## bare (110)-oriented molybdenum surface, surface Mo atom (bonded to H and 10 Mo, and to 2 C of the adsorbate; 0.1 Å above the adsorbate-free surface's top heavy atom) beside intact adsorbed butanal, surface coverage 0.89 nm⁻²
r2SCAN on r2SCAN+rVV10 geometries results
ground-state QTAIM charge of Mo: 0.22 e
Bader atomic charge q(Mo) in the core-hole final state, hole charge counted: -0.22 e